{"formula": "Al3NP2", "sg": "P3m1", "case": "neutral P-on-Al antisite (site 1 of 6), 48-atom cell, from the pure elements", "xc": "r2SCAN meta-GGA", "energy of formation [eV]": 2.63}
{"formula": "Al8Ni", "sg": "I4/mmm, no. 139", "case": "V_Al^0 center (next to 11 Al and 1 Ni), supercell of 27 atoms", "xc": "v2-sregTM", "DOS near E_F (about ±0.4 eV) [states/eV per atom]": 0.452}
{"formula": "SnLu4GeTe2", "sg": "I-4, no. 82", "xc": "DFT (PBEsol)", "remark": "doubtful: the gap is so narrow that the bands may be inverted", "reciprocal of the direction-averaged inverse hole effective mass [m_0]": 0.396}
{"formula": "ThCsS2F (100) surface", "sg": "P2_1/m, no. 11", "case": "d_slab = 7.9 Å", "xc": "DFT (PBEsol)", "specific surface energy [J/m^2]": 0.46}
{"formula": "LaRh2NiGa4", "sg": "R-3m", "xc": "DFT (PBEsol)", "remark": "without LO-TO splitting", "highest phonon wavenumber at q = 0 (without LO–TO splitting) [cm⁻¹]": 221}
{"formula": "beta′-MoO3", "sg": "P2_1/c, no. 14", "case": "Te_Mo center (site 1 of 2), 1 in every 8 substituted", "xc": "HSE06 hybrid DFT", "remark": "doubtful: the cell isn't fully relaxed", "substitution energy [eV]": 5.05}
{"formula": "ZnCuPt2", "sg": "I4/mmm, no. 139", "case": "Pt_Cu^0 center, vs. pure elements, 32 atoms/cell", "xc": "PET-OMAD-S (machine-learned potential)", "energy of formation [eV]": 0.53}
{"formula": "Na2CdBr4", "sg": "Cmmm", "case": "Pb substituting for Na, 1 in 8", "xc": "r2SCAN meta-GGA", "substitution energy [eV]": 3.73}
{"formula": "Fe3C", "sg": "R-3c, no. 167", "xc": "DFT (PBEsol)", "DOS near E_F (about ±0.4 eV) [states/eV per atom]": 0.904, "spin polarization around the Fermi energy [%]": -34.28, "max. atomic spin moment m_s [μB]": 1.780}
{"formula": "Ba3Pd2Ga2", "sg": "Immm", "case": "(100) surface, 8.7 Å film", "xc": "WC", "vacuum work function [eV]": 1.90}
{"formula": "Ga3InTeS3", "sg": "P3m1, no. 156", "case": "Pb_Ga center (site 1 of 3), 1 in every 12 substituted", "xc": "r2SCAN+D3(BJ)", "unit-cell parameter a [Å]": 3.831, "c-axis lattice parameter [Å]": 15.98, "⟨d_NN⟩ (dopant site, 4-fold coordination) [Å]": 2.939, "volumetric strain based on volume per atom [%]": 1.988}
{"formula": "W5Ir4Ni", "sg": "P4/mmm", "case": "(101) surface, 10.8 Å film", "xc": "SOGGA", "remark": "doubtful: it includes the strain energy of another functional's geometry", "specific surface energy [J/m^2]": 3.78}
{"formula": "Ga2In2PSb3", "sg": "Pmm2, no. 25", "case": "Si_Sb center (site 3 of 3), 1 in every 12 substituted", "xc": "r2SCAN meta-GGA", "unit-cell parameter a [Å]": 4.335, "lattice constant b [Å]": 4.309, "c-axis lattice parameter [Å]": 12.42, "⟨d_NN⟩ (dopant site, 4-fold coordination) [Å]": 2.491, "volumetric strain based on volume per atom [%]": -1.750}
{"formula": "scheelite-type ScVO4", "sg": "I41/a", "case": "neutral O vacancy, 24-atom cell, from the pure elements", "xc": "optB88-vdW", "remark": "doubtful: it includes the strain energy of another functional's geometry", "energy of formation [eV]": 4.91}
{"formula": "CaMgAsO4F", "sg": "C2/c", "case": "P substituting for O (3-fold site), 12.5% P", "xc": "DFT (PBEsol)", "cell spin magnetic moment [μB]": 1, "max. atomic spin moment m_s [μB]": 0.382}
{"formula": "Ga2Zn2Sc", "sg": "I4/mmm, no. 139", "xc": "r2SCAN meta-GGA", "E_f [eV atom⁻¹]": -0.38}
{"formula": "Nb4FeP", "sg": "P4/mcc", "case": "neutral Nb-on-Fe antisite, 24-atom cell", "xc": "r2SCAN meta-GGA", "mean radial shift ⟨Δr⟩ of the defect's first neighbours (negative if inward) [Å]": 0.106, "maximum host-atom displacement [Å]": 0.128}
{"formula": "NbLi3O4", "sg": "P2/c, no. 13", "case": "Zn_Li center (site 2 of 3), 1 in every 12 substituted", "xc": "MACE-MPA-0 (machine-learned potential)", "substitution energy [eV]": 2.40}
{"formula": "AlNi2Hf2Sb (100) surface", "sg": "I-42d, no. 122", "case": "d_slab = 10.5 Å", "xc": "HISS+SOC", "IP [eV]": 4.14}
{"formula": "RuPdP", "sg": "F-43m", "case": "(110) surface, 3.9 Å film", "xc": "HSE06 hybrid DFT", "computed bandgap [eV]": 0.00}
{"formula": "FeZr6Si2", "sg": "P31m, no. 157", "case": "Pb_Si center, 1 in every 6 substituted", "xc": "PET-OMat-S (machine-learned potential)", "substitution energy [eV]": 1.51}
{"formula": "Al4GaPAs4 (010) surface", "sg": "Cm, no. 8", "case": "d_slab = 4.0 Å", "xc": "HSE06 hybrid DFT", "specific surface energy [J/m^2]": 0.65}
{"formula": "MoTa3W5", "sg": "Imm2, no. 44", "xc": "EAM (force field)", "compression modulus [GPa]": 258}
{"formula": "Rh5Cu", "sg": "C2/m", "case": "(010) surface, 7.5 Å film", "xc": "WC", "DOS near E_F (about ±0.2 eV) [states/eV per atom]": 1.793}